First-principles data

Within HSE, tetragonal Rb₂TiBrCl₅ (I4mm) is found to have a calculated band gap of 3.2 eV.
The (11-20) surface of In4P3As (R3m) (10.5 Å film) was studied in HSE, where its calculated band gap equals 1.6 eV.
A (001) slab of orthorhombic SrGa₂Al (Pnma) (17.2 Å film) was studied in HSE, where its calculated band gap equals 0.0 eV.
Within HSE, a (100)-oriented film of zirconium monosulfide (about 9 Å thick) is found to have a calculated band gap of 0.0 eV.
Within HSE, orthorhombic Ba₂HgAsP (Cmc2₁) is found to have a calculated band gap of 0.7 eV.
trigonal RbScGeBr₆ (P312) was studied in LDA, where its calculated band gap equals 2.7 eV.
A (001) slab of orthorhombic Pt₅NiCu₆ (Immm) (5.7 Å film) was studied in GGA-PBEsol, where its calculated band gap equals 0.0 eV.
Within HSE, a (110) slab of monoclinic Ba₄PoI₄ (C2/m) (9.2 Å film) is found to have a calculated band gap of 0.3 eV.